DFT results

CHCHCHCC adsorbed on Mo(111); rev-vdW-DF2 (remark: this method missed its lab check); formation energy (against CH4(g) and H2(g)) 3.68 eV
chlorine substituting for oxygen in amorphous indium zinc oxide with In:Zn = 2:1, averaged across sites, EF at the CBM, relative to half the Cl₂ and half the O₂ energies; HSE06 (relaxed in HSE06) (remark: a learned potential made the glass; not checked against measurements; the sites that gave a value needn't be typical; some sites trap no further electrons; some of its traps are shallow in r2SCAN, and may ionise in a larger cell); formation energy (charge -1) 2.98 eV
SiI₂OH on Si-terminated h-MoSi₂(101̄1); RPBE//rev-vdW-DF2 (remark: the same calculation in rev-vdW-DF2 missed its lab check); formation energy (against H2O(g), SiH4(g), HI(g) and H2(g)) -2.14 eV
SiHCH₂CHCH₂ on the mixed nickel/silicon-terminated NiSi (111) surface; optB88-vdW//rev-vdW-DF2 (remark: the same calculation in rev-vdW-DF2 missed its lab check; the surface itself rearranges); formation energy (against CH4(g), SiH4(g) and H2(g)) 1.07 eV
C2H5 adsorbed on Si-terminated MnP-type RhSi(011) (axes b < a < c); rev-vdW-DF2 (remark: this method missed its lab check); formation energy (against CH4(g) and H2(g)) 0.44 eV
interstitial F in amorphous In-Zn oxide (In:Zn = 1:5), mean over sites, Fermi level at the conduction band minimum, against ½F2; HISS (remark: a learned potential made the glass; not checked against measurements); formation energy (charge -1) -3.76 eV
CH₃CH₂CH₂C_ads on tungsten (110); r²SCAN+rVV10//rev-vdW-DF2 (remark: the same calculation in rev-vdW-DF2 missed its lab check); formation energy (against CH4(g) and H2(g)) 1.59 eV
a Ga vacancy near the interface of Al2O3 on GaN(0001), 1.6 Å into the GaN from interface 2, the N face, (000-1), of GaN against Al2O3, at a site bonded to 4 N, Fermi level at the VBM of GaN, against α-Ga; r2SCAN (remark: one site in one model; not checked against measurements); formation energy (charge 0) 7.19 eV; formation energy (charge -1) 8.08 eV; formation energy (charge -2) 9.55 eV
Al(CH₃)₂* on Al-terminated Al₃Ti(110); rev-vdW-DF2 (remark: this method missed its lab check; some starts fell apart, so it may be short-lived); formation energy (against Al(s), CH4(g) and H2(g)) 0.46 eV
atomic N adsorbed on Mo/N-terminated β-Mo2N(001); rev-vdW-DF2 (remark: this method missed its lab check); formation energy (against NH3(g) and H2(g)) -0.46 eV
NH adsorbed on Al-terminated θ-CuAl2(001); RPBE//rev-vdW-DF2 (remark: the same calculation in rev-vdW-DF2 missed its lab check); formation energy (against NH3(g) and H2(g)) -0.96 eV
peroxide O-O bond arising from self-trapping of holes (net charge +2) in the amorphous In₂O₃ network, in a few-Å radius around a VBM O site, initial first shell: 3 In at 2.05, 2.07, 2.08 Å, εF at the CBM, w.r.t. the pristine host film; r2SCAN (remark: a learned potential made the glass; not checked against measurements, and a related check on crystals missed; one site in one model; includes a lasting rearrangement of the glass); formation energy (charge +2) 1.75 eV